First-principles data

Within r2SCANh, Ca5VO6 (C2/m) (remark: not the ground state) is found to have a maximum site-projected spin moment of 2.452 μB. Within r2SCAN-L, RuOF (P3m1) is found to have a maximum site-projected spin moment of 0.710 μB. MnPdPt2O6 (Cmmm) was studied in mBEEF (remark: not the ground state), where its maximum site-projected spin moment equals 4.542 μB. LiFeF4 (Cmmm) was studied in WC, where its maximum site-projected spin moment equals 3.954 μB. Within HSE06, ZrMn2O6 (P-31m) (on the lattice of TiMn2O6) is found to have a maximum site-projected spin moment of 2.628 μB. Within HSE06, Ba2CuAuO4 (P4/mmm) (-3% biaxial strain in the (100) plane) (remark: doubtful: the cells may be in different spin or electronic states, so their differences needn't come from the stated change) is found to have a maximum site-projected spin moment of 0.151 μB and a strain energy of 24.49 meV/atom. SmNi2P2 (Fmmm) (+1% biaxial strain in the (001) plane) was studied in MS0 (remark: doubtful: the run may have ended in a false, metastable or unconverged electronic or spin state), where its maximum site-projected spin moment equals 2.903 μB. Within HISS, Ba2OsBiO6 (R-3) (at 3 GPa) (remark: not the ground state) is found to have a maximum site-projected spin moment of 1.756 μB. Gd2Si2O7 (C2/m) (+0.75% biaxial strain in the (100) plane) was studied in r2SCAN+SOC, where its maximum site-projected spin moment equals 6.732 μB and its largest orbital moment magnitude on any atom equals 0.004 μB. CuSiO3 (Pmma) was studied in r2SCAN-L (remark: not the ground state), where its maximum site-projected spin moment equals 0.668 μB. Within HSE06, K2VBr3F (Immm) (remark: not the ground state) is found to have a maximum site-projected spin moment of 2.414 μB. SmYO2Br2 (Imma) (-1% biaxial strain in the (001) plane) was studied in HSE06+D3(BJ), where its maximum site-projected spin moment equals 4.905 μB.